Computed values

Formula, Symmetry, System, Method, Remark, Result
amorphous In-Ga-Zn oxide (In:Ga:Zn = 1:2:1), -, "O atom (bonded to 1 In, 2 Ga and 1 Zn; 2.67 Å from the defect) at an O vacancy holding one H (charge -1; as H on metal; the missing O was bonded to 1 In and 2 Ga; nearest metals Ga at 1.7 Å, Ga at 2.1 Å, Ga at 2.5 Å, In at 3.2 Å and In at 3.4 Å)", HSE06 on r²SCAN geometries, "such values missed their lab check; a learned potential made the glass; metals trap two of the electrons, and in HSE06 such forms are almost never as stable as charge +1; includes a lasting rearrangement of the glass", C_Q(¹⁷O) 1.76 MHz
formation of Ta(CH₃O)₄(NH₂)* and CH₃OH* from Ta(CH₃O)₅(NH₂)* and H* on the nitrogen-terminated (101̄1) facet of ε-TaN, -, -, harmonic transition-state theory on RPBE//rev-vdW-DF2, -, "log10 of the forward rate coefficient in s⁻¹ per surface site at 200 °C, for unit coverages of the reactants -0.1; log10 of the forward rate coefficient in s⁻¹ per surface site at 300 °C, for unit coverages of the reactants 2.6; log10 of the forward rate coefficient in s⁻¹ per surface site at 400 °C, for unit coverages of the reactants 4.5"
silicon-I, -, "complex formed by Zn on a lattice site and Pt on a lattice site, charge -1, spin 1/2, about Cs symmetry, nucleus: Si with 3 Si at 2.33 to 2.35 Å and 1 Zn at 2.35 Å, 3.9 Å from the atom with the most spin", r²SCAN on HSE06 geometries, "sensitive to the k-mesh; rough, as it's sensitive to the k-mesh; the isotropic part lacks core polarization", A_iso(²⁹Si) -54.7 MHz; ²⁹Si anisotropic hyperfine parameter b (with A∥ = a + 2b) -7.32 MHz
reduced-density amorphous InGaZnO₄ (ρ = 4.75 g cm⁻³), -, O atom (of those within 4 Å) whose 1s level changes most at an O vacancy (charge +2), LAK with a full core hole on r²SCAN geometries, such values missed their lab check; a learned potential made the glass; some sites aren't minima in HSE06; some sites include a lasting rearrangement of the glass, "dispersion (1 s.d.) of oxygen K-edge X-ray absorption centroids across 36 sites 0.25 eV; site-averaged O K-edge NEXAFS centroid for the 3 atoms with a first coordination shell of 2 Ga and 1 Zn (528–548 eV window, 1 eV broadening, calibrated to the experimental peak position of ZnO) 538.44 eV; site-averaged O K-edge NEXAFS centroid for the 5 atoms with a first coordination shell of 2 In and 1 Ga (528–548 eV window, 1 eV broadening, calibrated to the experimental peak position of ZnO) 538.29 eV; site-averaged O K-edge NEXAFS centroid for the 3 atoms with a first coordination shell of 3 In and 1 Zn (528–548 eV window, 1 eV broadening, calibrated to the experimental peak position of ZnO) 538.06 eV; site-averaged O K-edge NEXAFS centroid for the 6 atoms with a first coordination shell of 1 In and 2 Ga (528–548 eV window, 1 eV broadening, calibrated to the experimental peak position of ZnO) 538.51 eV; centroid of the O K-edge X-ray absorption spectrum between 528 and 548 eV, broadened by 1 eV, aligned to the experimental peak of ZnO and averaged over the 5 sites where O is coordinated by 1 In, 1 Ga and 1 Zn 538.47 eV"
bare Co(0001), -, "Cl atom (in Cl3OW; bonded to W) of reacted WOCl4 (split into Cl3OW (on Co) and Cl (on Co)), coverage 1.19 per nm²", PBEsol ΔSCF on r²SCAN+rVV10 geometries, not checked against measurements; other products may be lower, ΔBE(Cl 2p3/2) vs. Cl bonded to W in WOCl₄(g) (adsorbate-free surface work function Φ added) -2.56 eV
amorphous SiO₂ surface with 4.1 fluorine atoms per square nanometer, -, "etch step (*O)3SiF + CF2(g) → (*O)2SiF-CF2-*O (CF2 inserting into the Si-O back bond), Si centre, initial bonds to F/O/O/O of 1.56/1.61/1.62/1.64 Å, 1.62 Å bond ruptured, surface supercell of 1.45 nm²", r²SCAN+rVV10, "not checked against measurements; one patch of a glass that a learned potential made; one site of one small amorphous model; the surface is metastable, as it has a lower form", energy change on adsorption of the intact reactant (negative if bound) -0.35 eV; ΔE (separated reactants → product) -1.39 eV
ZrSiO₄ (zirconium silicate), I4₁/amd, "complex formed by substitutional P on the Si site and substitutional La on the Zr site, charge -2, atom: O with 1 P at 1.57 Å, 1 Zr at 2.25 Å and 1 La at 2.35 Å, 1.5 Å from the defect", r2SCAN meta-GGA, -, O Bader charge q (ground state) -1.47 e; shift in the QTAIM atomic charge of O from its value in the defect-free crystal 0.01 e
H-covered Ge(110), -, "reaction Ga(CH3)3(g) + H* → Ga(CH3)2* + CH4(g) (exchange with a surface group; the two bonds swap partners) at a surface Ge atom, 1.36 nm² cell", ωB97M-V//r²SCAN+rVV10 with a CCSD(T) cluster correction, not checked against measurements, "energy of adsorption before reaction, with negative values for bound states -0.46 eV; reaction energy from separated reactants to separated products -1.08 eV; pre-desorption reaction energy, from separated reactants to adsorbed products -1.25 eV; desorption energy of the gaseous product 0.18 eV"
tetragonal P42/nmc Hf₀.₂₅Zr₀.₇₅O₂ with Si substituting 3.12% of the cations, -, "cell and ions relaxed to zero stress, single Zr₂₄Hf₇SiO₆₄ SQS cell", r²SCAN+rVV10, -, effective coordination number of O 3.2; average first-shell bond length of O 2.115 Å
a-In–Ga–Zn–O with cation ratio In:Ga:Zn = 1:3:2, -, "Ga atom (bonded to 4 O; 3.49 Å from the defect) at interstitial H (charge -1; as H on metal; nearest metals Ga at 1.8 Å, Zn at 1.8 Å, Zn at 2.8 Å, In at 2.9 Å and Ga at 3.1 Å)", r2SCAN meta-GGA, "not checked against measurements; a learned potential made the glass; usually not the lowest form at this charge; without the cell's charged background, about 0.2 eV higher per unit of positive charge; with the core hole its sign may differ", initial-state Ga 1s core-level shift (CLS) from the mean Ga binding energy in the defect-free film 0.20 eV; initial-state Ga 1s core-level binding energy shift relative to the same atom in the defect-free structure 0.06 eV
intermediate of water-mediated Al-As bond cleavage in AlCl₂(H₂O)-AsH₂ (AlAs cluster model) in aqueous solution, -, "3 further explicit waters, in pure water, hydrolysis; at this point: with the bond whole and no new group other than water on the metal", B3LYP-D4/C-PCM, -, Al–As distance to the leaving group 2.943 Å
Ru, P63/mmc, "in tension along [2-1-13], other stresses relaxed", DFT (PBEsol), past the first instability in r2SCAN, true stress in tension at 15% strain 27.0 GPa
polar orthorhombic (Pca21) HfO2 with Si on 3.12% of the cation sites and Sn on 3.12% of the cation sites, -, "stress-free, one quasi-random Hf30SiSnO64 cell, uniform polarization reversal with the polar and spacer layers swapping roles", r²SCAN+rVV10, not checked against measurements, E_reversed − E_initial (dopants fixed in place) 1.5 meV per formula unit; Ps = ΔP/2 along the c axis 47.6 μC cm⁻²
an O vacancy near the interface of amorphous SiO2 on monolayer MoS2, -, "5.5 Å into the amorphous SiO2 from interface 2, at a site bonded to 2 Si", HISS, one site in one model; not converged with the cell's size; the same calculation in HSE06 missed its lab check, "Hubbard U of the defect level, U_eff, with q = +1 as the middle charge state -1.76 eV"
"indium gallium oxide (amorphous, 1 In per 5 Ga)", -, "O atom (bonded to 1 In and 3 Ga; 2.81 Å from the defect) at an O vacancy holding one H (charge +1; as H on metal; the missing O was bonded to 1 In and 2 Ga; nearest metals Ga at 2.0 Å, In at 2.1 Å, Ga at 3.0 Å, Ga at 3.1 Å and Ga at 3.6 Å)", r2SCAN meta-GGA, such values missed their lab check; a learned potential made the glass, C_Q(¹⁷O) 2.91 MHz; quadrupole asymmetry parameter η 0.26
zinc-blende ZnS, -, "Be interstitial defect, in the lowest-energy configuration along its migration path", HSE06 hybrid DFT, not checked against measurements, "relaxation volume for q = +2, EF at the VBM 18.5 Å^3; V_rel (q = +2, EF = CBM) 38.8 Å^3"
"loss of one H atom from adsorbed CH₃CH(CH₃)OH to the Mo(110) surface, leaving CH₃C(CH₃)OH* and H*, at a PF₃ precoverage of 3.6 per nm²", -, A = 1.12 nm², optB88-vdW//rev-vdW-DF2, the same calculation in rev-vdW-DF2 missed its lab check on clean surfaces' barriers, "Ea from the adsorbed reactant 1.11 eV; ETS(covered) − ETS(clean), both relative to the gas phase -0.30 eV"
wurtzite ZnO with Ca on 41.7% of the cation sites, -, "stress-free, one quasi-random Zn28Ca20O48 cell, uniform polarization reversal through the layered hexagonal structure", DFT (PBEsol), the same calculation in r2SCAN+rVV10 missed its lab check; real films switch at far lower fields, "intrinsic Ec from the steepest slope of the path (forward) 5.3 MV/cm; Ec (intrinsic, max. path slope, backward) 7.6 MV/cm"
bare β-Si3N4(0001), -, "band of the umbrella of CH3 bonded to two Si (mixed with the rock of CH3 bonded to two Si; one mode per cell) at the reacting site after the step SiMe3(NMe2) → SiMe3* + NMe2*, 1.5 nm² cell", rev-vdW-DF2, not checked against measurements; the product may have lower forms, infrared band strength per cell for out-of-plane polarisation 17 km/mol
2H-WSe2, P63/mmc, "Re on W's site, net spin 0 μB at charge +1 and 1 μB at charge 0", HISS, such values missed their lab check, "vertical emission energy for radiative electron capture at charge state +1 0.29 eV; vertical photoionisation energy for electron release from charge state 0 0.86 eV; vertical transition energy for radiative hole capture, initial charge state 0 0.68 eV; vertical photoionisation energy for hole release from charge state +1 1.25 eV"
CuBr(110) facet, -, "reaction Cu* + Br* + HCl(g) → Cu vacancy + CuCl(g) + HBr(g) at a top Cu atom (originally bonded to 3 Br), cell area 1.78 nm²", RPBE//r²SCAN+rVV10, "r2SCAN+rVV10 missed its lab check on which materials etch; the whole slab distorted, so it may not be the real surface", "overall reaction energy, normalised to the number of atoms removed 1.77 eV"
alpha-aluminum oxide, R3̄c, "complex formed by a native O interstitial and substitutional La on the Al site, charge -1, spin 1/2, about C1 symmetry, nucleus: O with 4 Al at 1.82 to 2.02 Å, 3.9 Å from the atom with the most spin", HSE06 hybrid DFT, this charge is never the stable one, smallest-magnitude principal value of the ¹⁷O hyperfine tensor -11.4 MHz; intermediate-magnitude principal value of the ¹⁷O hyperfine tensor -11.4 MHz; largest-magnitude principal value of the ¹⁷O hyperfine tensor -24.1 MHz; core contribution to the ¹⁷O Fermi contact term 3.02 MHz
Cu₂Al₃, P3̄m1, "O at a vacancy of Cu near Cu on Al's site, substituting one 2d Al atom", r2SCAN meta-GGA, -, point-defect relaxation volume from a 180-site supercell calculation -3.5 Å^3; minimum interatomic distance between the defect atom and Al 1.78 Å
bare β-Ga2O3(010), -, "C atom (in C4H12NSi; bonded to 3 H and N; 2.3 Å above the adsorbate-free surface's top heavy atom) of reacted SiMe2(NMe2)2 (split into C4H12NSi (on Ga and O) and C2H6N (on Ga)), coverage 0.73 per nm²", r²SCAN+rVV10, "the surface is metastable, as it has a lower form; other products may be lower", d(C–H) 1.09 Å; d(C–N) 1.49 Å
MgO, Fm-3m, "F on O's site next to Ti on Mg's site, charge +1, spin 1, about C4v symmetry", r²SCAN on HSE06 geometries, -, total net spin on fluorine atoms 0.06 electrons; total net spin on magnesium atoms 0.05 electrons; total net spin on oxygen atoms 0.22 electrons; total net spin on titanium atoms 1.67 electrons
CaF₂(111) facet, -, "reaction Ca(TMEDA)* + 2 F* → Ca vacancy + CaF2(TMEDA)(g) (TMEDA = tetramethylethylenediamine) at a top Ca atom (originally bonded to 7 F), cell area 1.52 nm²", ωB97M-V//r²SCAN+rVV10, not checked against measurements, desorption energy of the etching product 5.90 eV
a free-standing (100) film of 6 cation layers cut from antipolar orthorhombic (Pbca) Hf0.5Zr0.5O2, -, "indexed on a 10.0 × 5.2 × 5.1 Å cell, Hf and Zr in alternate planes, with 1 HF taken up on each face per 27 Å² cell", HSE06 on r²SCAN+rVV10 geometries, not checked against measurements; the bare film is only metastable, ΔE_ads per HF vs. the bare slab (exothermic if negative) -2.223 eV
SiH₃OC(CH₃)(CHC(CH₃)(O))* → SiH₂OC(CH₃)(CHC(CH₃)(O))* + H* on Ir(100), -, -, harmonic transition-state theory on rev-vdW-DF2, "this method missed its lab check on barriers; a lower, chelated state may have been missed; it probably has a faster way to split; the saddle is mainly another motion than the bond's breaking", base-10 logarithm of the forward reaction rate constant in s⁻¹ at 200 °C 11.0; base-10 logarithm of the forward reaction rate constant in s⁻¹ at 300 °C 11.2; base-10 logarithm of the forward reaction rate constant in s⁻¹ at 400 °C 11.4
Co at the Σ3 (112)[1-10] symmetric tilt grain boundary in fcc Cu, -, "substituting for Cu, 6.39 solute atoms per nm²", PBEsol + Landauer transport, the same calculation in r2SCAN missed its lab check on pure metals' clean boundaries; the solute hardly binds there; the solute's site lies off the boundary plane; the functionals differ widely on the added resistance; what a magnetic solute adds depends strongly on the functional; may not be converged, RA_↑ 0.268 fΩ m²; specific resistance for spin-down electrons 1.33 fΩ m²
a-In–Ga–Zn–O with cation ratio In:Ga:Zn = 5:1:6, -, "O atom (bonded to 2 In and 2 Zn; 2.76 Å from the defect) at interstitial H (charge +1; as a hydroxyl; nearest metals Zn at 2.4 Å, In at 2.5 Å, In at 2.6 Å, In at 2.7 Å and In at 3.0 Å)", LAK on r²SCAN geometries, such values missed their lab check; a learned potential made the glass; the structure isn't a minimum in HSE06, C_Q(¹⁷O) -1.73 MHz
"SnO₂(110) (rutile, initially clean) following 1:2 O-to-Br exchange of 3.1 O/nm²", -, "reaction O(surface) + 2 HBr(g) → 2 Br(surface) + H2O(g), cell area 1.29 nm²", r²SCAN+rVV10, not checked against measurements; sensitive to the slab's thickness, ΔEr averaged over coverage from 0 to this value -2.22 eV; average reaction energy from 2.3 per nm² to this coverage -1.42 eV
gas-phase reaction ReMe(CO)5 → ReMe(CO)4 + CO, -, -, a collision-limit estimate on PBE0-D3(BJ), not checked against measurements, upper bound on log10(k∞/s⁻¹) at 200 °C 0.3; upper bound on log10(k∞/s⁻¹) at 300 °C 3.4; upper bound on log10(k∞/s⁻¹) at 400 °C 5.6